Computed values

According to r2SCAN+rVV10, Sc8C5 (C2/m, #12) has a magnetic moment of 0.00 μB/atom.

At the r2SCAN+rVV10 level, Ca2Ni3Rh (R-3m) shows a bulk modulus of 114 GPa.

According to r2SCAN+rVV10, InCrCl6 (C2) has a largest atomic moment of 2.69 μB, a magnetisation of 0.00 T and a lead of parallel spins over the best other order of -2 meV per magnetic atom.

According to HSE06+D3, NaBiGeTe3 (P3m1, #156) has a calculated band gap of 1.33 eV.

According to r2SCAN, the (110) surface of Sc5Te4 (I4/m) has a surface energy of 0.36 J/m2.

At the r2SCAN level, YPtGe (Pnma, #62) shows a formation energy of -1.23 eV/atom.

At the r2SCAN level, ZrGa3 (I4/mmm, #139) shows a formation energy of -0.51 eV/atom.

At the r2SCAN+U level, Fe21O23 (P1) shows a largest atomic moment of 3.94 μB, a magnetisation of 0.00 T and a lead of parallel spins over the best other order of -45 meV per magnetic atom.

At the r2SCAN level, Gd24Ga7AlO48 (Cm) shows a formation energy of -3.38 eV/atom.

According to r2SCAN, the Mo3MnB4 (100) surface (Pm, #6) has a surface energy of 2.89 J/m2.

According to r2SCAN, Zr3GaO (Cmcm, #63) has a bulk modulus of 153 GPa.

According to HSE06, CdGaSbTe (R3m, #160) has a calculated band gap of 0.59 eV.

At the r2SCAN level, Cu3ZnMn2Ge2Se8 (P-4) shows a density of 5.18 g/cm³, an energy above competing phases of 55 meV/atom, a cohesive energy of 3.45 eV/atom and a states at Fermi level of 0.20 per eV per atom.

According to r2SCAN, La2IrO6 (P212121, #19) has a calculated least direct gap of 0.99 eV.

According to r2SCAN, the Ni3Si4 (01-18) surface (R-3m, #166) (no spin) has a surface energy of 1.56 J/m2.

At the HSE06 level, Ba2LuAgO4 (P4/mmm, #123) shows a calculated band gap of 2.91 eV.

According to r2SCAN, the BiCuW2O8 (101) surface (P-1, #2) has a surface energy of 0.40 J/m2.

According to HSE06 with spin-orbit coupling where it matters, over all directions, MgSn2O5 (Cmcm, #63) has an electron effective mass of 0.31 m_e.

According to r2SCAN, the Fe3Al4 (001) surface (I4/mmm, #139) has a surface energy of 1.28 J/m2.

At the r2SCAN level, a neutral vacancy on the Zn sublattice (VZn) in Zn2In2O5 (R3m, #160) (Zn-rich) shows a formation energy of 5.91 eV.

At the r2SCAN level, the palmierite-type Ba3V2O8 (01-15) surface shows a surface energy of 0.64 J/m2.

At the the study of a defect in HSE06 (with r2SCAN+rVV10's lattice and size correction) level, the N interstitial (N_i) in Cu2Ga2Te3S (C2, #5) shows a defect's acceptor level by HSE06, above the valence-band top of 0.83 eV and a defect's deepest level by HSE06, from the nearer band edge of 0.72 eV.

At the the study of a defect (r2SCAN+rVV10, along one configuration coordinate) level, Cr incorporated on the Ge sublattice (CrGe) in Ag2ZnGeTe4 (I-4, #82) shows a width of the defect's emission band at half its height, at 300 K of 0.18 eV and a defect's Huang-Rhys factor of 8.7.

At the HSE06, as a correction to r2SCAN+rVV10 level, the (110) surface of stannite CuZn2GaSe4 (I-42m) shows an ionisation energy by HSE06 of 5.87 eV and an electron affinity by HSE06 of 4.02 eV.

According to r2SCAN+rVV10, La16Cu15CdSb32 (I-42m) (no spin) has a density of 7.48 g/cm³, a cohesive energy of 4.29 eV/atom and a states at Fermi level of 0.289 per eV per atom.

At the r2SCAN level, the ThAl12 (321) surface (I4/mmm, #139) shows a surface energy of 1.04 J/m2.

According to r2SCAN, Ca5Ge3O11 (P-1) has a calculated least direct gap of 4.12 eV.

At the r2SCAN level, the double perovskite La2ZnPtO6 (100) surface shows a surface energy of 1.38 J/m2.

At the r2SCAN level, Nb16V15O76(SeO4) (Cm, #8) shows a density of 3.25 g/cm³, an energy above competing phases of 10 meV/atom, a cohesive energy of 6.24 eV/atom and a states at Fermi level of 0.10 per eV per atom.

At the r2SCAN+U level, the orthorhombic perovskite CaMnO3 (100) surface shows a surface energy of 1.39 J/m2.

At the r2SCAN level, KNb12S16 (P-3) (no spin) shows a formation energy of -1.35 eV/atom.

At the HSE06 level, Tl2PbO4 (Pnma, #62) shows a calculated band gap of 2.16 eV.